Computed values

| compound | symmetry | theory | result |
|---|---|---|---|
| IrAl | P213 | DFT-HSE06 | calculated minimum direct energy gap 0.40 eV; calculated band gap with SOC 0.00 eV |
| hexagonal Ba5CuAs3 | P63/mcm | r2SCAN+rVV10 | calculated minimum direct energy gap 0.60 eV |